- monoclinic SnSrCs2GeSe4 (Cm, #8): GGA-PBEsol ΔH_mix relative to Cs2SrSn2Se4 (C2/m) and Cs2SrGe2Se4 (C2/m) -3.901 meV/atom